At the r2SCAN+rVV10 level, HBO2 (Pna21, orthorhombic) shows a formation enthalpy of -2.0 eV/atom. In experiments on HBO2 (phase not stated), the formation enthalpy is -794.25 kJ/mol, or -2.058 eV/atom (298.15 K).

According to r²SCAN, Mg2RuH6 (R-3, rhombohedral) has a D_calc of 3.56 g/cm³, an energy relative to competing phases of -95 meV/atom and an atomization energy per atom of 3.04 eV/atom.

According to HSE, rhombohedral PrAlO3 (remark: 4f levels left out) has a theoretical bandgap energy of 5.5 eV.

At the r²SCAN level, Cs3Bi (Fm-3m) shows a formation enthalpy of -0.5 eV/atom.